DFT results

| Crystal | Case | Functional | Shortest Fe-Fe distance in the cluster [Å] | Nearest-neighbor distance to a surface Ir atom [Å] | qB(cluster) [e] | net spin magnetization of the cluster by Hirshfeld partitioning [μ_B] | Metal–support adhesion energy of the whole cluster, with the free cluster held in its adsorbed shape (positive if bound) [eV] |
|---|---|---|---|---|---|---|---|
| a 4-atom Fe cluster on Ir(111) | lowest heaped or upright form | r2SCAN+rVV10 | 2.35 | 2.48 | 1.54 | 13.3 | 9.90 |